Simulation summary

LaPdZnAl2 (Imm2)
functional: r2SCAN meta-GGA
width of the photon-energy range with hyperbolic dispersion: 0.00 eV
mean ε2 over 800–2500 nm (interband only, no Drude term): 40

CrCl2F4 (C2/m, #12)
functional: r²SCAN+rVV10
width of the photon-energy range with hyperbolic dispersion: 1.80 eV
mean ε2 over 800–2500 nm (interband only, no Drude term): 0.43

Ca2Y2In3 (R-3m, #166)
functional: r2SCAN meta-GGA
width of the photon-energy range with hyperbolic dispersion: 0.00 eV
mean ε2 over 800–2500 nm (interband only, no Drude term): 29

SnNb3O6 (P6_3/mcm, #193)
functional: r2SCAN meta-GGA
width of the photon-energy range with hyperbolic dispersion: 0.46 eV
mean ε2 over 800–2500 nm (interband only, no Drude term): 0.61

CuSc5S4 (C2/m)
functional: r2SCAN meta-GGA
width of the photon-energy range with hyperbolic dispersion: 0.00 eV
mean ε2 over 800–2500 nm (interband only, no Drude term): 33

Ir3Sn4 (R-3m)
functional: r2SCAN meta-GGA
width of the photon-energy range with hyperbolic dispersion: 0.00 eV
mean ε2 over 800–2500 nm (interband only, no Drude term): 28

MoNi2Rh (Pmmn, #59)
functional: r2SCAN meta-GGA
width of the photon-energy range with hyperbolic dispersion: 0.00 eV
mean ε2 over 800–2500 nm (interband only, no Drude term): 56

La6Cu5Al (Cmmm, #65)
functional: r2SCAN meta-GGA
width of the photon-energy range with hyperbolic dispersion: 0.00 eV
mean ε2 over 800–2500 nm (interband only, no Drude term): 35

PtZnSn (Pnma, #62)
functional: r2SCAN meta-GGA
width of the photon-energy range with hyperbolic dispersion: 0.00 eV
mean ε2 over 800–2500 nm (interband only, no Drude term): 46

La6As3TeSe2 (C2/m, #12)
functional: r²SCAN+rVV10
width of the photon-energy range with hyperbolic dispersion: 0.00 eV
mean ε2 over 800–2500 nm (interband only, no Drude term): 1.8

AgGa5 (P4/mmm)
functional: r2SCAN meta-GGA
width of the photon-energy range with hyperbolic dispersion: 0.00 eV
mean ε2 over 800–2500 nm (interband only, no Drude term): 72

LaIrAuGa2 (P4/nmm)
functional: r2SCAN meta-GGA
width of the photon-energy range with hyperbolic dispersion: 0.00 eV
mean ε2 over 800–2500 nm (interband only, no Drude term): 41

MgInGa6 (Pmm2, #25)
functional: r2SCAN meta-GGA
width of the photon-energy range with hyperbolic dispersion: 0.00 eV
mean ε2 over 800–2500 nm (interband only, no Drude term): 96

BaAgIn2 (R-3m, #166)
functional: r2SCAN meta-GGA
width of the photon-energy range with hyperbolic dispersion: 0.00 eV
mean ε2 over 800–2500 nm (interband only, no Drude term): 24

ScTi3N4 (Cmmm, #65)
functional: r2SCAN meta-GGA
width of the photon-energy range with hyperbolic dispersion: 0.00 eV
mean ε2 over 800–2500 nm (interband only, no Drude term): 9.8

Mg5AgAu3 (P6_3/mcm, #193)
functional: r2SCAN meta-GGA
width of the photon-energy range with hyperbolic dispersion: 0.00 eV
mean ε2 over 800–2500 nm (interband only, no Drude term): 53